Computed values

triclinic VNICl3 (space group P-1), atomically thin sheet, 1-layer slab by rev-vdW-DF2 -> conduction band minimum below the vacuum level 5.42 eV
orthorhombic Mo4Ta2BC3 (space group Amm2) by r2SCAN (remark: doubtful: the cell and its end members may not have kept one structure) -> TaMo2B2–TaMo2C2 mixing energy (P4/mbm endmembers as reference) 28.18 meV atom⁻¹
monoclinic Sn2Zn2Sr (space group P2_1/m), (100) slab, film 14.0 angstroms in thickness by PBEsol -> surface energy γ 0.66 J/m^2
TiNb4C4 (space group I4/m) by PBEsol -> ΔHf -0.72 eV/atom